Calculated properties

Al<sub>6</sub>AsP<sub>2</sub>Sb<sub>3</sub> (space group Cm); PET-MAD-S 1.6+D3(BJ) (machine-learned potential); formation energy -0.37 eV per atom
nickel germanide NiGe, (001) film, about 9 Å thick; GGA-PBEsol; lattice constant a 3.435 Å; lattice constant b 5.325 Å; mean distance to the nearest neighbour 2.333 Å; height between the outermost atoms 7.487 Å